First-principles data

GGA-PBEsol run on PbCu3 (Pmmn, orthorhombic) finished: E_form = 0.16 eV atom⁻¹
GGA-PBEsol run on SnZnPb2S4 (R-3m, rhombohedral) finished: E_form = -0.49 eV atom⁻¹
GGA-PBEsol run on ZrNi2Sb2 (I4/mmm) finished: E_form = -0.27 eV atom⁻¹
LAK run on silver aluminum selenide (P42/m, tetragonal) finished: E_form = -0.68 eV atom⁻¹